First-principles data

AlB2-type TaB2 (space group P6/mmm, No. 191), Te_{B}, 1 out of 16 by PBEsol -> substitution energy 10.62 eV